compound; system; theory; remark; initial-state N 1s core-level binding-energy shift relative to the perfect crystal, averaged over 2 atoms 2.9 Å from the defect center [eV]; N 1s EB(defective) − EB(pristine) in the initial-state picture for an atom 3.1 Å from the defect centre [eV]; N 1s EB(defective) − EB(pristine) in the initial-state picture for an atom 3.5 Å from the defect centre [eV]; N 1s EB(defective) − EB(pristine) in the initial-state picture for an atom 3.6 Å from the defect centre [eV]; initial-state N 1s core-level binding-energy shift relative to the perfect crystal, averaged over 2 atoms 3.7 Å from the defect center [eV]; initial-state N 1s core-level binding-energy shift relative to the perfect crystal, averaged over 2 atoms 4.7 Å from the defect center [eV]
wurtzite GaN; arsenic–arsenic complex (As_N–As_N), charge +2; DFT (r2SCAN); such values missed their lab check; 0.55; 0.89; 0.60; 0.60; 0.71; 0.95